DFT results

adsorbate-free Ir(111), C atom (bonded to 3 H and N; one of 2 alike) of intact adsorbed SiMe3(NMe2), surface coverage 0.98 nm⁻² / r2SCAN on r2SCAN+rVV10 geometries / ground-state Bader charge of C 0.23 e / Bader charge on C in the core-hole state, including the charge of the hole -0.81 e / Bader electrons gained by the adsorbate upon core-hole creation (overestimates the charge transfer) 0.41
the gas-phase ion-pair formation e⁻ + AlCl(PH3) → AlCl⁻ + PH3⁺ + e⁻ / CCSD(T)//ωB97X-D3(BJ) (remark: not checked against measurements) / thermochemical threshold at 0 K 9.74 eV
adsorbate-free Rh(111), C atom (bonded to 3 H and N; one of 8 alike) of intact adsorbed Sn(NMe2)4, surface coverage 1.01 nm⁻² / r2SCAN on r2SCAN+rVV10 geometries (remark: partly dissociated, with a bond stretched by over 18%; at best metastable, as a reacted form is lower) / ground-state Bader charge of C 0.43 e / difference between the highest and lowest initial-state C 1s shifts of like atoms 0.52 eV
sinoite (Si₂N₂O), complex formed by an interstitial H atom and antisite N on the O sublattice, charge -1, spin 1/2, about Cs symmetry, nucleus: Si with 4 N at 1.70 to 1.82 Å, with the most spin, mean of 2 alike / PBEsol on HSE06 geometries (remark: this charge is never the stable one; the isotropic part lacks core polarization) / isotropic part of the ²⁹Si hyperfine tensor -88.5 MHz / anisotropic part b of the silicon-29 hyperfine interaction (where A∥ = a + 2b) -17.0 MHz